Computed values

## CoCu3 (Pm-3m), spins parallel
BEEF-vdW results
theoretical band gap: 0.0 eV

## Li$_2$CdSi (Fm-3m, No. 225)
GGA-PBEsol results
bulk elastic modulus: 49 GPa